At the r2SCAN meta-GGA level, trigonal Mg2ZnP2 [#156] (remark: signs depend on the cell's orientation) shows a piezoelectric strain coefficient (d15) of -30.5 pC/N, a piezoelectric strain coefficient (d22) of 4.2 pC/N, a piezoelectric strain coefficient (d31) of 7.6 pC/N and a piezoelectric strain coefficient (d33) of -24.8 pC/N.